## MgPd9Cu2 in P4/mmm
r2SCAN meta-GGA results
average DOS within approximately ±0.4 eV of the Fermi level: 0.846 states/eV per atom

## In5Bi in R32, neutral O_{i} defect, calculated in a cell of 24 atoms
HISS results
remark: doubtful: the cells may differ in a second way, such as a distortion that only some of them made, so their differences needn't come from the stated change
average DOS within approximately ±0.4 eV of the Fermi level: 0.390 states/eV per atom

## Si2CGe in Cm
GFN1-xTB (tight binding) results
average DOS within approximately ±0.4 eV of the Fermi level: 0.121 states/eV per atom

## Sc3Ir2NiSn3 in P-62m, In_{Sn} defect, 11.1% In substitution
DFT (PBEsol) results
average DOS within approximately ±0.4 eV of the Fermi level: 0.390 states/eV per atom

## TaRu5 in C2/c, neutral Ru_{Ta} defect, calculated in a cell of 36 atoms
DFT (PBEsol) results
average DOS within approximately ±0.4 eV of the Fermi level: 0.995 states/eV per atom

## Pt2PdGe in Fmmm, Cu_{Pt} defect (13-fold site), site fraction 1/16
r2SCAN+rVV10 results
average DOS within approximately ±0.4 eV of the Fermi level: 0.305 states/eV per atom

## CsAgF3 in I4/mcm, O_{F} defect (5-fold site), 16.7% O substitution
DFT (PBEsol) results
average DOS within approximately ±0.4 eV of the Fermi level: 0.612 states/eV per atom

## Zr2IrPt3Si4 in P-4m2
DFT (PBEsol) results
average DOS within approximately ±0.4 eV of the Fermi level: 0.230 states/eV per atom

## LaIr4Ge6 in I-42m
MVS results
average DOS within approximately ±0.4 eV of the Fermi level: 0.284 states/eV per atom

## ordered SnS1.75Te0.25 in Pm, In_{Sn} defect (site 2 of 4), 25% In substitution
rVV10 results
remark: doubtful: the average over energy may be far from the value at the Fermi level itself, and can even change the other way
average DOS within approximately ±0.4 eV of the Fermi level: 0.249 states/eV per atom

## TlMnVBr6 in P312, neutral V interstitial, 27-atom cell
DFT (PBEsol) results
average DOS within approximately ±0.4 eV of the Fermi level: 0.394 states/eV per atom
DOS spin polarization near EF: 97.53 %
total magnetization of the cell: 26 Bohr magnetons
largest single-site spin moment (m_max): 4.436 Bohr magnetons

## Sc2Zn3In3 in Pmmm
DFT (PBEsol) results
average DOS within approximately ±0.4 eV of the Fermi level: 0.471 states/eV per atom
Hill shear modulus: 47.32 GPa
isotropic Young's modulus in the Voigt–Reuss–Hill (VRH) scheme: 118.3 GPa
Poisson's ratio (Voigt–Reuss–Hill average): 0.250

## Ti5ReMo2 in Pmm2
r2SCAN meta-GGA results
average DOS within approximately ±0.4 eV of the Fermi level: 1.284 states/eV per atom
Hill shear modulus: 49.86 GPa
isotropic Young's modulus in the Voigt–Reuss–Hill (VRH) scheme: 135.4 GPa
alloy formation enthalpy from the Pmm2 parent compounds Ti5Mo3 and Ti5Re3: 0.893 meV per atom
Poisson's ratio (Voigt–Reuss–Hill average): 0.358
longitudinal sound velocity vl (polycrystalline): 5.322 km/s

## CaCu2Al2 in I4/mmm
HSE06 hybrid DFT results
average DOS within approximately ±0.4 eV of the Fermi level: 0.388 states/eV per atom

## La2Ni2GeSi in P-6m2, neutral V_{Si} defect, calculated in a cell of 24 atoms
HSE06 hybrid DFT results
average DOS within approximately ±0.4 eV of the Fermi level: 0.624 states/eV per atom

## Ti2ZnGa in P4/mmm, Sn substituting for Ga, 1 in 8
r2SCAN+SOC results
average DOS within approximately ±0.4 eV of the Fermi level: 0.800 states/eV per atom

## VCrB2 in Amm2
DFT (PBEsol) results
average DOS within approximately ±0.4 eV of the Fermi level: 0.532 states/eV per atom

## La6Sc3Pd2Ir10Sb9 in P2, two widely spaced dopants
r2SCAN meta-GGA results
average DOS within approximately ±0.4 eV of the Fermi level: 0.596 states/eV per atom

## Mo3Ir in Pm-3n, Ta substituting for Mo, 8.33% Ta
r2SCAN meta-GGA results
average DOS within approximately ±0.4 eV of the Fermi level: 1.026 states/eV per atom

## VCo3Si5 in I-4m2, Pt_{Co} defect (next to 8 Si), site fraction 1/12
HSEsol+SOC results
average DOS within approximately ±0.4 eV of the Fermi level: 0.233 states/eV per atom

## Sr2CoPtN in P4/mmm, neutral Sr_{Pt} defect, calculated in a cell of 30 atoms
DFT (PBEsol) results
average DOS within approximately ±0.4 eV of the Fermi level: 0.422 states/eV per atom

## Sc8C3Se4O in R-3m, Br substituting for Se (site 1 of 2), 1 in 8
DFT (PBEsol) results
average DOS within approximately ±0.4 eV of the Fermi level: 0.313 states/eV per atom

## Ta4AlSi in I422, W_{Ta} defect, site fraction 1/16
HISS results
average DOS within approximately ±0.4 eV of the Fermi level: 0.421 states/eV per atom

## Y2NiPdAs2 in Pmc21
r2SCAN-L results
average DOS within approximately ±0.4 eV of the Fermi level: 0.392 states/eV per atom